DFT results

| Compound | Space group | System | Functional | Remark | Result |
|---|---|---|---|---|---|
| Al$_4$As$_5$Ga$_4$P$_3$ | Pm | neutral vacant Al site (site 4 of 4), supercell of 32 atoms | GGA-PBEsol | doubtful: the moment doesn't fit the electron count, so bands are partly filled on this k-mesh | net spin magnetisation per cell 0.757 μ_B; highest spin moment of any atom 0.159 μ_B |
| WTe$_2$ (tungsten ditelluride) | - | In at the W position in a sheet, dopant: In, 8.33% | GGA-PBE | - | net spin magnetisation per cell 1 μ_B; highest spin moment of any atom 0.095 μ_B |
| F$_6$PtZn | R$\bar{3}$ | Sb at the Zn position, on 1 of 4 sublattice sites | PBE+U | doubtful | net spin magnetisation per cell 1 μ_B; highest spin moment of any atom 0.207 μ_B |
| HfZrO4 | P-4m2 | F substituting for O (next to 2 Hf), 25% F | AM05 | doubtful | net spin magnetisation per cell 0.102 μ_B; highest spin moment of any atom 0.069 μ_B |
| AlAs$_2$Ga$_2$P | Imm2 | neutral vacant P site, supercell of 30 atoms | r2SCAN meta-GGA | doubtful | net spin magnetisation per cell 0.332 μ_B; highest spin moment of any atom 0.038 μ_B |
| KBa4Sb3O | I4/mcm | neutral Ba interstitial, 36-atom cell | r2SCAN meta-GGA | - | net spin magnetisation per cell 2 μ_B; highest spin moment of any atom 0.095 μ_B |
| Cs$_3$O$_8$Ta | I$\bar{4}$2m | Cl at the O position (site 1 of 2), on 1 of 16 sublattice sites | WC | - | net spin magnetisation per cell 1 μ_B; highest spin moment of any atom 0.506 μ_B |
| CdZnTe2 | P3m1 | Al substituting for Zn (site 3 of 3), 1 in 9 | GGA-PBE | doubtful | net spin magnetisation per cell 0.107 μ_B; highest spin moment of any atom 0.023 μ_B |
| calcite-type GaBO3 | R-3c | Ge substituting for B, 1 in 8 | r²SCAN+rVV10 | - | net spin magnetisation per cell 1 μ_B; highest spin moment of any atom 0.131 μ_B |
| Hf$_3$O$_8$Zr | P$\bar{4}$m2 | Ta at the Hf position (site 1 of 2), dopant: Ta, 16.7% | GGA-PBE | - | net spin magnetisation per cell 0.998 μ_B; highest spin moment of any atom 0.670 μ_B |
| Rb4Pd3Ni3S8 | C2 | Ga substituting for Ni (site 3 of 3), 1 in 6 | GGA-PBE | doubtful | net spin magnetisation per cell 0.038 μ_B; highest spin moment of any atom 0.151 μ_B |
| BBe$_2$F$_2$KO$_3$ | R32 | neutral vacant K site, supercell of 36 atoms | GGA-PBE | - | net spin magnetisation per cell 1 μ_B; highest spin moment of any atom 0.079 μ_B |
| MoVS2Te2 | P3m1 | neutral Mo-on-V antisite, 24-atom cell | PBE+D3(BJ) | - | net spin magnetisation per cell 1.803 μ_B; highest spin moment of any atom 0.503 μ_B |
| ε-indium monoselenide | - | Sn at the In position (site 2 of 2), biaxial ε$_∥$ = +1.5% on (0001), doping level 1/16 | PBEsol+D3(BJ) | doubtful: the moment doesn't fit the electron count, so bands are partly filled on this k-mesh | net spin magnetisation per cell 0.556 μ_B; highest spin moment of any atom 0.086 μ_B |
| rutile (titanium dioxide) | - | Sb at the Ti position, on 1 of 8 sublattice sites | PBE0 | doubtful | net spin magnetisation per cell 0.500 μ_B; highest spin moment of any atom 0.074 μ_B |
| Al$_4$As$_6$GaIn | P2 | Sn at the As position (next to 4 Al), on 1 of 12 sublattice sites | GGA-PBEsol | doubtful | net spin magnetisation per cell 0.096 μ_B; highest spin moment of any atom 0.025 μ_B |
| MnBi2Te4 | - | neutral Mn vacancy in a sheet, under +0.8% of biaxial strain in its plane, 28-atom cell | GGA-PBEsol | - | net spin magnetisation per cell 13 μ_B; highest spin moment of any atom 3.790 μ_B |
| α-cristobalite silica | - | Bi at the Si position, on 1 of 8 sublattice sites | revPBE+D3(BJ) | - | net spin magnetisation per cell 1 μ_B; highest spin moment of any atom 0.242 μ_B |
| CrGeTe$_3$ | - | Al at the Cr position in a sheet, dopant: Al, 25% | PBE+U | - | net spin magnetisation per cell 9 μ_B; highest spin moment of any atom 3.577 μ_B |
| Al$_2$AsGaP$_2$ | P1 | neutral vacant P site (site 2 of 4), supercell of 24 atoms | DFT-LDA | doubtful | net spin magnetisation per cell 0.000 μ_B; highest spin moment of any atom 0.000 μ_B |
| zinc aluminate spinel | Fd$\bar{3}$m | neutral vacant Zn site, supercell of 28 atoms | GGA-PBEsol | - | net spin magnetisation per cell 2 μ_B; highest spin moment of any atom 0.362 μ_B |
| As$_3$K$_5$Sn | P2$_1$/c | neutral vacant As site (6-fold site), supercell of 36 atoms | r2SCAN meta-GGA | - | net spin magnetisation per cell 1.001 μ_B; highest spin moment of any atom 0.105 μ_B |
| HfSSe | P$\bar{3}$m1 | As at the Se position (site 1 of 2), on 1 of 16 sublattice sites | PBE+D3(BJ) | doubtful | net spin magnetisation per cell 0.440 μ_B; highest spin moment of any atom 0.088 μ_B |
| orthorhombic barium titanate | - | neutral vacant Ba site, biaxially strained by +2.4% in the (001) plane, cell of 30 atoms | DFT-LDA | doubtful: the moment doesn't fit the electron count, so bands are partly filled on this k-mesh | net spin magnetisation per cell 1.71 μ_B; highest spin moment of any atom 0.125 μ_B |
| C (carbon) | - | F substitutional in a sheet, on 1 of 32 sublattice sites | PW91 | doubtful | net spin magnetisation per cell 0.333 μ_B; highest spin moment of any atom 0.026 μ_B |
| CdSSeZn | P3m1 | Bi at the Se position (next to 3 Cd and 1 Zn), on 1 of 8 sublattice sites | HSE06 hybrid DFT | doubtful | net spin magnetisation per cell 0.006 μ_B; highest spin moment of any atom 0.001 μ_B |
| Al$_4$Ga$_3$P$_7$ | R3m | Sn at the P position (site 4 of 7), dopant: Sn, 3.57% | r2SCAN meta-GGA | doubtful: the moment doesn't fit the electron count, so bands are partly filled on this k-mesh | net spin magnetisation per cell 0.556 μ_B; highest spin moment of any atom 0.074 μ_B |
| CsHgSb | P6$_3$/mmc | Sn at the Sb position, dopant: Sn, 25% | GGA-PBEsol | doubtful | net spin magnetisation per cell 0.418 μ_B; highest spin moment of any atom 0.124 μ_B |
| wurtzite GaN | P63mc | neutral F interstitial, 36-atom cell | GGA-PBEsol | doubtful | net spin magnetisation per cell 0.002 μ_B; highest spin moment of any atom 0.000 μ_B |
| AlN | F-43m | neutral N interstitial, 54-atom cell | GGA-PBEsol | doubtful | net spin magnetisation per cell 1 μ_B |
| hexagonal InGaO3 | P63/mmc | neutral In vacancy, 30-atom cell | GGA-PBEsol | - | net spin magnetisation per cell 3 μ_B; highest spin moment of any atom 0.301 μ_B |
| Ba$_2$HfO$_6$Zr | P4/mmm | Cl at the O position (next to 1 Hf and 1 Zr), dopant: Cl, 16.7% | HSE03 | doubtful | net spin magnetisation per cell 0.111 μ_B; highest spin moment of any atom 0.019 μ_B |